Computed values

Q: What does r²SCAN give for H diffusion along the Σ11 symmetric tilt grain boundary of fcc Rh with boundary plane (113) and tilt axis [1$\bar{1}$0] (remark: this method missed its lab check)?
A: The diffusion activation energy along [1$\bar{1}$0], including any defect formation is 0.26 eV, the diffusion activation energy along [33$\bar{2}$], including any defect formation is 0.41 eV, the minimum activation energy over directions, referenced to bulk diffusion is -0.12 eV and the Q$_{gb}$,min − Q$_{bulk}$ + E$_{seg}$ is -0.29 eV.

Task: estimate the r²SCAN result for Mo self-diffusion along the Σ13 (510)[001] symmetric tilt grain boundary in bcc Mo (remark: this method missed its lab check; may depend on the cell's width).
Answer: diffusion activation energy along [1$\bar{5}$0], including any defect formation 3.81 eV and minimum activation energy over directions, referenced to bulk diffusion -2.50 eV

Task: estimate the RPBE result for As diffusion in bulk fcc Cu (remark: the same calculation in r2SCAN missed its lab check).
Answer: overall diffusion activation energy (migration plus any defect formation) 1.43 eV

Q: What does GGA-PBEsol give for Ga diffusion along the Σ7 (321)[-111] symmetric tilt grain boundary in fcc Au (remark: the same calculation in r2SCAN missed its lab check)?
A: The diffusion activation energy along [$\bar{1}$11], including any defect formation is 0.98 eV, the diffusion activation energy along [1$\bar{4}$5], including any defect formation is 0.98 eV, the minimum activation energy over directions, referenced to bulk diffusion is 0.00 eV and the Q$_{gb}$,min − Q$_{bulk}$ + E$_{seg}$ is -0.57 eV.

Task: estimate the r²SCAN result for Ru self-diffusion along the coincidence interface of Ru(0001) with N-terminated WC-type TaN(0001) (matched at 16:13 surface cells, rotated by 13.9°, TaN strained by 2.2% and 2.2%) (remark: this method missed its lab check; an idealized interface).
Answer: diffusion activation energy along [2$\bar{1}$$\bar{1}$0], including any defect formation 2.40 eV, diffusion activation energy along [01$\bar{1}$0], including any defect formation 2.40 eV and minimum activation energy over directions, referenced to bulk diffusion -2.86 eV

Q: What does r²SCAN give for diffusion of Te along the fcc Ag Σ5 (210)[001] symmetric tilt GB (remark: this method missed its lab check; may depend on the cell's width)?
A: The diffusion activation energy along [001], including any defect formation is 0.66 eV, the minimum activation energy over directions, referenced to bulk diffusion is -0.53 eV and the Q$_{gb}$,min − Q$_{bulk}$ + E$_{seg}$ is -1.15 eV.

Q: What does GGA-PBEsol give for carbon diffusion in bulk body-centered cubic niobium (remark: the same calculation in r2SCAN missed its lab check)?
A: The overall diffusion activation energy (migration plus any defect formation) is 1.44 eV.

Task: estimate the r²SCAN result for Ru self-diffusion along the (11-23)[1-100] symmetric tilt grain boundary in hcp Ru (remark: this method missed its lab check).
Answer: diffusion activation energy along [1$\bar{1}$00], including any defect formation 2.45 eV, diffusion activation energy along [11$\bar{2}$$\bar{2}$], including any defect formation 2.45 eV and minimum activation energy over directions, referenced to bulk diffusion -2.82 eV

Q: What does GGA-PBEsol give for Al self-diffusion along the Σ5 (001) twist grain boundary in fcc Al (remark: the same calculation in r2SCAN missed its lab check)?
A: The diffusion activation energy along [310], including any defect formation is 0.58 eV, the diffusion activation energy along [$\bar{1}$30], including any defect formation is 0.61 eV and the minimum activation energy over directions, referenced to bulk diffusion is -0.81 eV.

Task: estimate the r²SCAN result for Cu self-diffusion along the coincidence interface of Cu(111) with bcc Ta(110) (commensurate 14:10 supercell, rotated 10.2°, with Ta strained 3.1%/-2.7%) (remark: this method missed its lab check; an idealized interface).
Answer: diffusion activation energy along [$\bar{1}$01], including any defect formation 1.18 eV, diffusion activation energy along [1$\bar{2}$1], including any defect formation 1.18 eV and minimum activation energy over directions, referenced to bulk diffusion -0.78 eV

Task: estimate the RPBE result for Ni diffusion along the Σ9 (114)[1-10] symmetric tilt grain boundary in bcc W (remark: the same calculation in r2SCAN missed its lab check; may depend on the cell's width).
Answer: diffusion activation energy along [22$\bar{1}$], including any defect formation 4.21 eV, minimum activation energy over directions, referenced to bulk diffusion -2.73 eV and Q$_{gb}$,min − Q$_{bulk}$ + E$_{seg}$ -4.18 eV

Q: What does RPBE give for O diffusion along the coincidence interface of Mo(110) with Ti-terminated TiN(111) (periodic interface cell with 14:13 surface cells, 0.8° between the lattices, TiN strain 0.2% × -2.7%) (remark: the same calculation in r2SCAN missed its lab check; an idealized interface)?
A: The diffusion activation energy along [$\bar{1}$11], including any defect formation is 1.55 eV and the diffusion activation energy along [1$\bar{1}$2], including any defect formation is 1.55 eV.